Simulation summary

a shorted FeCAP made of (001)-oriented Pca21 Hf0.5Zr0.5O2 and (111)-oriented, titanium-terminated TiN electrodes (8 cation planes thick, ordered alloy, rock-salt TiN strained to fit the film, abrupt single-domain model, polarization counted from cubic fluorite, polarized from bottom to top, with one O vacancy between cation planes 4 and 5 from the bottom, on a site that is fourfold in the bulk, one per 79 Å², neutral cell) was studied in RPBE on r²SCAN+rVV10 geometries (remark: not checked against measurements; the film became distorted at an interface), where its VFE (uncorrected, relative to O2 at 0 K) equals 5.45 eV.